{"formula": "ordered Cd₀.₂Zn₀.₈S₀.₈Te₀.₂ (010) surface", "sg": "R3m, no. 160", "case": "film thickness 8.0 Å", "xc": "GGA-PBE", "mean distance to the nearest neighbour [Å]": 2.356, "distance between the film's outermost nuclei [Å]": 7.226, "shortest distance between two atoms [Å]": 2.271}
{"formula": "SrAl₄ (100) surface", "sg": "I4/mmm, no. 139", "case": "film thickness 4.4 Å", "xc": "GGA-PBEsol", "mean distance to the nearest neighbour [Å]": 2.815, "distance between the film's outermost nuclei [Å]": 2.446, "shortest distance between two atoms [Å]": 2.644}